Computed values

r2SCAN+U gives Li6Ce4F19 (space group I23, No. 197) a cerium 5d density of states at the Fermi energy per eV per cerium atom of 0.006, a cerium 4f density of states at the Fermi energy per eV per cerium atom of 4.29 and a fluorine 2p density of states at the Fermi energy per eV per fluorine atom of 0.018.

DFT-r2SCAN predicts that Cu3Bi (space group Pm-3m) has a copper 3d density of states at the Fermi energy per eV per copper atom of 0.088, a bismuth 6s density of states at the Fermi energy per eV per bismuth atom of 0.040 and a bismuth 6p density of states at the Fermi energy per eV per bismuth atom of 0.47.